{"formula": "interface of BiScO₃ with SrSnO₃, coherently strained to (001)-oriented SrSnO₃", "xc": "a dielectric-dependent hybrid + SOC", "valence band discontinuity ΔEv (positive if higher in BiScO₃) [eV]": 1.360, "calculated bandgap of BiScO₃ [eV]": 3.468, "calculated bandgap of SrSnO₃ [eV]": 4.281}
{"formula": "interstitial F at the NiSi₀.₅Ge₀.₅(10-1)/Si₀.₅Ge₀.₅(111) interface", "case": "0.94×10¹⁴/cm²", "xc": "DFT-r2SCAN", "remark": "another sort of site lies lower; the Fermi level reaches a band edge; an idealized interface; this method failed its lab check", "change in n-type Schottky barrier height (doped − undoped) [eV]": 0.13}
{"formula": "hexagonal MoS₂(0001)/α-CaF₂(111) heterostructure", "xc": "r2SCAN+rVV10 with HSE06 band edges", "valence band discontinuity ΔEv (positive if higher in MoS₂) [eV]": 3.85, "conduction band discontinuity ΔEc (positive if higher in MoS₂) [eV]": -4.20}
{"formula": "CoSn₂/Si(001) Schottky contact", "xc": "r2SCAN with HSE06 band edges", "remark": "this method failed its lab check", "n-type Schottky barrier height [eV]": 0.59, "p-type Schottky barrier height [eV]": 0.53}
{"formula": "interface between Nb(110) and baddeleyite-type ZrO₂(111)", "xc": "r2SCAN+rVV10", "remark": "this method failed a lab check: a work of adhesion's change between two substrates", "work of separation (WoS) [J m⁻²]": 2.17, "work of adhesion Wad (at most 2γ_metal) [J m⁻²]": 2.17, "contact angle [°]": 97}
{"formula": "CaSi/Ge(001) Schottky contact", "xc": "DFT-r2SCAN", "interface energy per unit area [J m⁻²]": -0.02}
{"formula": "YIn/Ge(001) Schottky contact", "xc": "DFT-r2SCAN", "interface energy per unit area [J m⁻²]": -0.45}
{"formula": "YGe/AlN(10-10) Schottky contact", "xc": "DFT-r2SCAN", "interface energy per unit area [J m⁻²]": 1.70}
{"formula": "PtGe on AlGaSb2(001)", "xc": "DFT-r2SCAN", "interface energy per unit area [J m⁻²]": 0.03}
{"formula": "crystalline WN on amorphous HfSiO4", "xc": "r2SCAN with HSE06 band edges", "remark": "a learned potential made the glass; doubtful", "p-type Schottky barrier height [eV]": 4.215}
{"formula": "amorphous Zr1O1.71N0.19 on monolayer WSe2", "xc": "DFT-r2SCAN", "remark": "a learned potential made the glass; this method failed its lab check", "density of the dielectric [g/cm^3]": 5.186, "gate dielectric optical permittivity ε_opt": 4.748}
{"formula": "Pt₅Ga₃/InGaAs₂(110) Schottky contact", "xc": "DFT-r2SCAN", "interface energy per unit area [J m⁻²]": 0.55}